Computed values

Calculations on the etch step (*Si)(*SiH)2SiH + H2O(g) → (*Si)(*SiH)2Si(OH) + H2(g) (H2O replacing H) on Si(110) with a monolayer of H (one on each outermost Si atom) (cell area 1.25 nm²) with rev-vdW-DF2//r2SCAN+rVV10 (remark: not checked against measurements) yield an initial-state adsorption energy Ead (negative for binding) of -0.13 eV, a reaction energy from separated reactants to separated products of -0.61 eV, a reaction energy from separated reactants to adsorbed products of -0.66 eV and an energy required to desorb the volatile reaction product of 0.05 eV.
Calculations on an O atom (bonded to 2 Ga and 1 Zn at 1.83 to 2.07 Å) in non-crystalline InGaZnO₄ formed by cooling at 270 kelvin per picosecond (quenched structure 8, no defects) with r2SCAN with semicore states (remark: such values missed their lab check; a learned potential made the glass) yield a ¹⁷O quadrupolar coupling constant C_Q of 3.39 MHz.
Calculations on CH₂NH* → CH₂N* + H* on the Si-terminated (101̄1) surface of hexagonal MoSi₂ with harmonic transition-state theory on r2SCAN+rVV10//rev-vdW-DF2 (remark: the same calculation in rev-vdW-DF2 missed its lab check on barriers) yield a log10 kf(200 °C) in s⁻¹ of 0.9, a log10 kf(300 °C) in s⁻¹ of 3.2, a log10 kf(400 °C) in s⁻¹ of 4.8, a log10(k_rev/s⁻¹) at 300 °C, per site at unit coverages of 3.2 and a log10 of the fraction of gas-phase collisions with the surface that lead to reaction at 300 °C of 0.0.
With ωB97M-V//ωB97X-D3(BJ), we obtain for the gas-phase dissociation Si(NHtBu)⁺ → Si + NHtBu⁺ (rearranged) (remark: not checked against measurements) a dissociation energy (T = 0 K) of 3.07 eV.
Calculations on gaseous Ge(OEt)2 (name: diethoxogermanium) with r2SCAN-D4//ωB97X-D3(BJ) (remark: not checked against measurements) yield a vertical ionization energy of 9.15 eV, an adiabatic ionization energy (AIE) including structural rearrangement of the cation of 8.44 eV, an AEA of 0.38 eV and an anion VDE of 0.94 eV.
With PBE0-D3(BJ)//ωB97X-D3(BJ), we obtain for the gas-phase bond fission of Si₂H₅ yielding SiH₃SiH + H (remark: not checked against measurements) an energy required to break the bond at T = 0 K of 3.10 eV.
Calculations on Sc_{Al} in sapphire (Al₂O₃) (charge q = 0, n_def = 1×10²⁰ cm⁻³) with HSE06 (partly with r2SCAN force constants) + T-matrix and Boltzmann transport (remark: the same calculation in r2SCAN missed its lab check) yield a mean phonon-defect scattering rate τ⁻¹ at 2 THz from the force-constant perturbation VK alone of 0.15 ns⁻¹, a mean phonon-defect scattering rate τ⁻¹ at 3 THz from the force-constant perturbation VK alone of 0.82 ns⁻¹, a mean phonon-defect scattering rate τ⁻¹ at 4 THz from the force-constant perturbation VK alone of 2.9 ns⁻¹, a mean phonon-defect scattering rate τ⁻¹ at 6 THz from the force-constant perturbation VK alone of 27 ns⁻¹, a mean phonon-defect scattering rate τ⁻¹ at 8 THz from the force-constant perturbation VK alone of 74 ns⁻¹ and a mean phonon-defect scattering rate τ⁻¹ at 12 THz from the force-constant perturbation VK alone of 75 ns⁻¹.
With r²SCAN, we obtain for the Va_{N}–In_{Ga} pair in GaN (spin magnetic moments of 1 and 0 μB in charge states +2 and +1, respectively) (remark: one charge would lose its carrier to a band; such energies were too low in their lab check) a vertical luminescence energy for conduction-band electron capture, initial defect charge +2 of 2.10 eV and a vertical excitation energy from the VBM to the defect level, initial charge state +2 of 0.27 eV.